Simulation summary

Formula, Symmetry, Functional, Calculated gap's slope with the logarithm of the volume [eV], Gap's slope with pressure [meV per GPa], Calculated least direct gap's slope with the logarithm of the volume [eV]
Cs₃VTe₄, "Pnma, orthorhombic", r2SCAN+rVV10, 0.06, -4.2, 0.06